Simulation summary

| formula | symmetry | system | functional | result |
|---|---|---|---|---|
| YZr2Co2 intermetallic | I4/mmm | - | r2SCAN | net magnetic moment 0.00 μB per atom |
| AuIn intermetallic | P6_3/mmc | - | r2SCAN | states at Fermi level with spin-orbit coupling 0.42 per eV per atom |
| TiTaGe2Sb2 | P4mm | Mössbauer signal from 121Sb nuclei | r2SCAN | mean isomer shift against InSb 0.46 mm/s |
| Na3CoO3 | P-1 | - | r2SCAN+U | elastic constant (C45) -4.0 GPa; elastic constant (C46) 0.9 GPa; elastic constant (C56) 1.0 GPa |
| lanthanum aluminum titanium selenide (La3AlTiSe7) | P6_3 | - | r2SCAN+rVV10 | electron mass (in the ab plane) 25 m_e; electron mass (along c) 0.75 m_e |
| strontium tin antimonide (SrSnSb2) | I4/mcm | - | r2SCAN+rVV10 | mean Bader basin volume (Sr) 20.5 Å³; mean Bader basin volume (Sn) 26.3 Å³; mean Bader basin volume (Sb) 38.7 Å³ |
| tungsten aluminum boride (W2AlB2) | P4/mbm | - | r2SCAN | nearest neighbours (B–B) 1.88 Å; nearest neighbours (W–B) 2.34 Å; nearest neighbours (Al–B) 2.36 Å |
| Rb3Ce(BO3)2 | P-3m1 | - | r2SCAN+U | volume 17.1 Å³ per atom |
| Na4Sr2SiP4 | Cc | - | r2SCAN | field gradient Vzz (Si) 1.10 ×10²¹ V/m²; field gradient's asymmetry (Si) 0.96 |
| yttrium indium nitride (Y2InN) | Cmcm | - | r2SCAN | volume 20.5 Å³ per atom |
| Ti2TaPtN | P4/mmm | - | r2SCAN | magnetisation 0.16 T; spin polarisation at Fermi level 38 % |
| silver hafnium sulfide (Ag2HfS3) | C2/m | - | r2SCAN | field gradient Vzz (Hf) -2.51 ×10²¹ V/m²; field gradient's asymmetry (Hf) 0.91; quadrupole coupling size (Hf) 205 MHz; highest NQR line (Hf) 39.9 MHz |
| Cr(BF4)2 | C2/c | - | r2SCAN+U | electron mass (along [101]) 2.5 m_e |
| NaW6CCl18 | P1 | - | r2SCAN+U+rVV10 | electron density of states mass 6.8 m_e; effective density of conduction states at 300 K 4.5e+20 per cm³; distance to the next conduction band of its spin 0.00 eV; distance to the conduction bottom of the other spin 0.00 eV; hole mass 19 m_e; hole density of states mass 6.0 m_e |
| MgIBr | P21/m | - | HSE06 | calculated least direct gap 4.59 eV; calculated band gap with spin-orbit coupling 4.35 eV; calculated least direct gap with spin-orbit coupling 4.35 eV |
| cesium rubidium lead chloride (Cs2RbPb2Cl7) | I4/mmm | - | HSE06 | calculated least direct gap 3.17 eV; calculated band gap with spin-orbit coupling 2.13 eV; calculated least direct gap with spin-orbit coupling 2.13 eV |